{"formula": "Ti3MnO8", "sg": "P63mc", "case": "Sn substituting for Ti, 1 in 6", "xc": "PBE", "unit cell dimension a [Å]": 6.042, "c [Å]": 8.827, "mean dopant-site bond length (CN = 6) [Å]": 2.086, "relative change in mean atomic volume [%]": 2.567}
{"formula": "MgZnNF", "sg": "P-6m2, No. 187", "xc": "PBEsol", "volume per atom [Å³ per atom]": 11.9}
{"formula": "L12 Fe3Pt", "sg": "Pm-3m, No. 221", "case": "(111) face, 8.5 Å thick film", "xc": "PBEsol", "mean nearest-neighbour distance [Å]": 2.567, "film thickness t from the outermost nuclear positions [Å]": 6.359, "minimum atomic pair distance r_min [Å]": 2.541}
{"formula": "W3Mo", "sg": "R-3m", "case": "under +1% of biaxial strain in the (0001) plane ({111} on the underlying cubic axes)", "xc": "PW91", "remark": "doubtful", "average DOS within approximately ±0.4 eV of the Fermi level [states/eV per atom]": 0.532}
{"formula": "CdI2-type MgCl2", "xc": "PBE+D3(BJ)", "calculated band gap Eg [eV]": 5.54, "measured": "MgCl2 (R-3m): band gap 9.2 eV"}
{"formula": "Ti2Sn2S5Te3", "sg": "Pm, No. 6", "case": "Cl on the S site (site 4 of 5), doped with 10% chlorine", "xc": "PBE+D3(BJ)", "average DOS within approximately ±0.4 eV of the Fermi level [states/eV per atom]": 0.369}
{"formula": "LaSbRu2O6", "sg": "R3, No. 146", "case": "N on the O site (next to 2 Ru), doped with 8.33% nitrogen", "xc": "PBE", "unit cell dimension a [Å]": 5.648, "c [Å]": 13.58, "mean dopant-site bond length (CN = 2) [Å]": 1.786, "relative change in mean atomic volume [%]": 2.535}
{"formula": "A15 Nb3Pt", "sg": "Pm-3n", "xc": "PET-OMAD-S (machine-learned potential)", "bulk elastic modulus [GPa]": 198}
{"formula": "HfTa2NbC4", "sg": "C2/m, No. 12", "case": "neutral Ta-site vacancy, 32-atom supercell", "xc": "r²SCAN", "average DOS within approximately ±0.4 eV of the Fermi level [states/eV per atom]": 0.234}
{"formula": "SiGe", "sg": "Pmma, No. 51", "case": "(100) face, 7.9 Å layer with hydrogen surface passivation", "xc": "PBE", "slab thickness between the outermost non-H nuclei [Å]": 5.941, "d_min (non-H atoms only) [Å]": 2.360}
{"formula": "ReSi", "sg": "P2_13, No. 198", "case": "(001) face, 9.5 Å thick film", "xc": "PBEsol", "work function φ [eV]": 4.62}
{"formula": "MgZn5S6", "sg": "Cm, No. 8", "case": "neutral S-site vacancy (site 1 of 6), 36-atom supercell", "xc": "PBE+D3", "calculated widest band gap in the vicinity of the Fermi level [eV]": 1.979, "calculated HOMO-LUMO gap [eV]": 1.979}